DFT results

| Formula | Case | Functional | Remark | log10 of the probability of reaction per impinging gas molecule at 300 °C, provided the layer does not block it |
|---|---|---|---|---|
| formation of HCO* and OH* from HCOOH* on ruthenium (0001) precovered with CH2CHCH2 at an areal density of 2.9 × 10¹⁴ cm⁻² | cell cross-section 1.02 nm^2 | harmonic transition-state theory on optB88-vdW//rev-vdW-DF2 | the same calculation in rev-vdW-DF2 missed its lab check on clean surfaces' barriers; any barrier to entering the layer is left out | 0.0 |
| decomposition of surface-bound Rh(CH2CHCH2)3 to surface-bound Rh(CH2CHCH2)2(CH2CHCH) and H on Rh(111) with 10.2 coadsorbed O atoms per nm² | cell cross-section 1.57 nm^2 | harmonic transition-state theory on optB88-vdW//rev-vdW-DF2 | the same calculation in rev-vdW-DF2 missed its lab check on clean surfaces' barriers; any barrier to entering the layer is left out; may be too fast, as any rise to the separated fragments isn't counted | 0.0 |